{"formula": "ScGaN2", "sg": "P2/m", "case": "+2.4% biaxial strain in the (100) plane, other dimensions held", "xc": "HSE", "remark": "without LO-TO splitting", "highest phonon wavenumber at q = 0 (without LO–TO splitting) [1/cm]": 694}
{"formula": "CsGaPH", "sg": "P3m1", "xc": "PET-MAD-S 1.6 (machine-learned potential)", "ΔE_f [eV/atom]": -0.5}
{"formula": "Ba4Ag3AuSb4", "sg": "C2", "xc": "MS-PBEl", "DOS near E_F (about ±0.4 eV) [states/eV per atom]": 0.167}
{"formula": "Cu2MgSiO4", "sg": "C2/m", "xc": "r²SCAN", "lowest optical phonon frequency at Γ (imaginary shown as negative) [1/cm]": 115.7, "average high-frequency dielectric constant": 5.249, "mean long-wavelength refractive index": 2.291}
{"formula": "AlNO4", "sg": "I-4", "xc": "r²SCAN", "incompressibility [GPa]": 57}
{"formula": "Al3P2Sb", "sg": "I-4m2", "xc": "PET-OMat-S (machine-learned potential)", "cell volume per atom [A^3/atom]": 24}
{"formula": "Hf2SnS6", "sg": "C2/m", "xc": "r²SCAN+rVV10", "cell volume per atom [A^3/atom]": 23}
{"formula": "Rb2VI3F", "sg": "Immm", "xc": "PET-OMat-S (machine-learned potential)", "cell volume per atom [A^3/atom]": 36}
{"formula": "CsRbGeCl4", "sg": "I4mm", "case": "[110] axis strained uniaxially by +2%", "xc": "HSE", "cell parameter a [angstrom]": 5.295, "lattice constant c [angstrom]": 16.93, "theoretical density [g/cm³]": 3.029, "⟨d_NN⟩ [angstrom]": 2.847, "shortest center-to-vertex distance in the Ge coordination polyhedron [angstrom]": 2.505, "distance from Ge to its farthest first-shell neighbor [angstrom]": 2.883}
{"formula": "Sr2SiO4", "sg": "I4/mmm", "xc": "rigid-ion Morse (force field)", "second-order elastic constant C44 [GPa]": 51.53, "VRH Poisson's ratio": 0.320, "longitudinal sound velocity v_l (polycrystalline) [km s⁻¹]": 6.346, "polycrystalline shear wave velocity [km s⁻¹]": 3.267, "Debye temperature from elastic constants [K]": 469.5}
{"formula": "Sc2Rh4CuPtB2", "sg": "I4/mmm", "xc": "r²SCAN", "remark": "doubtful: the cell and its end members may not have kept one structure", "ΔE_mix vs. P4/mmm ScRh2PtB and P4/mmm ScRh2CuB [meV per atom]": 15.26}
{"formula": "TiAlC2", "sg": "P4/mmm", "xc": "r²SCAN-L", "cell volume per atom [A^3/atom]": 10}
{"formula": "MgSn4Se5", "sg": "R-3m", "xc": "r²SCAN", "remark": "without LO-TO splitting", "highest phonon wavenumber at q = 0 (without LO–TO splitting) [1/cm]": 232}
{"formula": "Cd5S2SeTe2", "sg": "I-4m2", "xc": "GGA-PBEsol", "remark": "without LO-TO splitting", "highest phonon wavenumber at q = 0 (without LO–TO splitting) [1/cm]": 256}
{"formula": "BaSr2H3O3Br3", "sg": "R3", "xc": "MACE-MPA-0 (machine-learned potential)", "incompressibility [GPa]": 31}
{"formula": "Ra2SrWO6", "sg": "C2/m", "xc": "rev-vdW-DF2", "remark": "doubtful", "electron band mass [mₑ]": 0.71}